First-principles data

- GaAlNAs [R3m], substitutional tin on the aluminum site (Sn_Al), 1 of 7 replaced: PBE (remark: doubtful: it includes the strain energy of another functional's geometry) substitution energy 0.56 eV
- WReO6 [P4/mmm], substitutional tantalum on the tungsten site (Ta_W), 1 of 4 replaced: BLYP (remark: doubtful: it includes the strain energy of another functional's geometry) substitution energy -1.60 eV
- (100) BaAl4 surface [I4/mmm], 9.0 Å thin film: PBE work function 3.47 eV
- (001) W4GaS8 surface [F-43m], 4.9 Å thin film: PBE density of states within about 0.2 eV of the Fermi level 0.403 states/eV per atom